Simulation summary

1. Cu2SrSe2 (No. 164): MACE-MPA-0+D3(BJ) (machine-learned potential) (remark: doubtful: the cell is unstable against strain in DFT) stiffness matrix element C11 113.0 GPa, stiffness matrix element C12 49.60 GPa, stiffness matrix element C13 44.04 GPa, stiffness matrix element C33 125.9 GPa, stiffness matrix element C44 -13.82 GPa
2. Tl2LiCrH6 (P-3m1): PBEsol mass per unit volume 6.305 g cm⁻³, ⟨dNN⟩ 1.942 Å, a-axis length 5.377 Å, unit-cell edge length c 4.982 Å, Tl-site bond length averaged over the 18 nearest neighbours 3.029 Å
3. KTaN2 (No. 227): HSE06 strong-absorption onset (α = 10 μm⁻¹) 3.209 eV, reflectance R at λ = 589 nm 17.12 %, RI at 589 nm 2.412, extinction coefficient k at 589 nm 0.000, RI at 193 nm 1.791, extinction coefficient k at 193 nm 0.835
4. Ga3PAs2 (I-4m2): WC mean atomic volume 22.2 Å^3/atom
5. CsRbLi2SiO4 (No. 2): M08-SO calculated Eg 8.23 eV
6. CoWAs2 (No. 194): PBEsol (remark: without LO-TO splitting) highest optical phonon frequency at Γ 275 1/cm
7. Rh2CuNiAl2 (Cmcm): LDA (remark: doubtful: it includes the strain energy of another functional's geometry) E − E(Fmm2 ordering) -14.57 meV/atom
8. Sr2LuAsO6 (No. 12): HSE06 calculated Eg 5.52 eV
9. Mg (No. 139): PBEsol+D3 D(E) averaged from about 0.2 eV below to about 0.2 eV above EF 0.425 states/eV per atom, mean Fermi velocity ⟨vF⟩ 10.39 10⁵ m/s
10. F (Cmce), at 4 GPa: r2SCAN+D3(BJ) calculated direct gap Eg,dir 3.674 eV
11. YInS2 (No. 166): r2SCAN Debye temperature from elastic wave velocities 274.7 K
12. beta-GaSe (P63/mmc), -0.5% uniaxial strain along [0001]: HSE06+D3 a-axis length 3.761 Å, unit-cell edge length c 16.30 Å, mass per unit volume 4.945 g cm⁻³, ⟨dNN⟩ 2.453 Å, minimum distance from Ga to its nearest neighbors 2.448 Å, distance from Ga to its farthest first-shell neighbor 2.458 Å [lab value: unstrained GaSe (hexagonal, P63/mmc): a = 3.755, c = 15.94 Å, density 5.03 g/cm³]